First-principles data

[r2SCAN] GaAl2As3 in Imm2: volume = 22.9 Å³/atom
[PBEsol] Pt4GeSi3 in Pm: density of states within about 0.2 eV of the Fermi level = 0.236 states/eV per atom
[PBEsol] NbVN2 in Pmmn: calculated band gap = 0.00 eV
[PBE] Li2TaNbO6 in R3, +2% uniaxial strain along [0001]: mean transverse strain = -0.504 %